Task: estimate the DFT (r2SCAN) result for Cu2MgV2O8 (P21/c).
Answer: K/μ 2.21, compressional wave velocity 6.28 km/s, transverse wave speed c_T 3.34 km/s, average elastic wave velocity v_m 3.73 km/s, Debye temp. 487 K and amorphous limit of the lattice thermal conductivity 1.4 W/mK

Task: estimate the r2SCAN+rVV10 result for Tl9AmSe6 (I4/m, No. 87).
Answer: enthalpy of formation -0.64 eV atom⁻¹

Q: What does DFT (r2SCAN) give for LaMoFe11 (Imm2, No. 44)?
A: The number of electrons in occupied 3d states per Fe atom is 6.7 and the centroid of the occupied Fe 3d PDOS (E_F = 0) is -2.51 eV.

Q: What does DFT (r2SCAN) give for La4Ni3Cu (Pmm2, No. 25)?
A: The shear modulus μ is 10.5 GPa, the Young's modulus is 29.5 GPa, the Poisson's ratio σ is 0.41, the D_calc is 7.08 g/cm³, the bulk modulus under hydrostatic loading is 51.8 GPa and the universal anisotropy is 2.0.

Q: What does DFT (r2SCAN) give for NbRu4Sn3 (I4/mmm, No. 139)?
A: The ρλ along the worst axis is 58.6 ×10⁻¹⁶ Ω m² and the current spin polarisation P is 44 %.

Q: What does DFT (r2SCAN) give for YIrZn (P-62m, No. 189)?
A: The C_abs/V of a small sphere in water (400–700 nm) is 14 μm²/μm³ and the C_abs/V of a small sphere in water (700–1350 nm) is 3.8 μm²/μm³.

Q: What does DFT (r2SCAN) give for CaScPt2Ga4 (Amm2)?
A: The bare conduction-electron plasma energy E_p is 4.70 eV, the lowest principal unscreened plasma frequency is 4.18 eV, the ħω of the lowest plasmon is 14.10 eV, the −ε_1/ε_2 at 633 nm is 0.02, the absorptance averaged over the solar spectrum in the opaque limit is 41 % and the luminous transmittance of a 10 nm thick film is 24 %.

Task: estimate the r2SCAN+rVV10 result for TaBr5 (tantalum pentabromide) (C2/m, No. 12).
Answer: electron effective mass m_e* along the b direction 4.9 m₀, effective electron mass at 25° to the ab-plane normal 5.8 m₀ and electron m* at 7° relative to [10−1] 12 m₀

Q: What does DFT (r2SCAN) give for BaCo2In9 (P6/mmm)?
A: The average volume per atom is 23.5 Å3/atom.

Q: What does DFT (r2SCAN) give for VCoRhCu (F-43m, No. 216)?
A: The number of electrons in occupied 3d states per V atom is 3.9, the centroid of the occupied V 3d PDOS (E_F = 0) is -2.35 eV, the number of electrons in occupied 3d states per Co atom is 7.8, the centroid of the occupied Co 3d PDOS (E_F = 0) is -2.17 eV, the number of electrons in occupied 4d states per Rh atom is 8.3 and the centroid of the occupied Rh 4d PDOS (E_F = 0) is -3.26 eV.

Task: estimate the DFT (r2SCAN) result for Ca2SnSbN (P4/mmm, No. 123).
Answer: g(E_F) 0.21 per eV per atom

Task: estimate the r2SCAN+rVV10 shifted to the HSE06 gap result for TaNbSe4 (P-6m2).
Answer: calculated absorption onset relative to the band gap 0.12 eV, energy at which direct absorption first reaches 10 per micrometre 0.71 eV, direct-transition absorption coefficient α(589 nm) 10 per μm and maximum theoretical PV efficiency for a 0.5-micrometer-thick absorber (direct absorption only) 11.0 %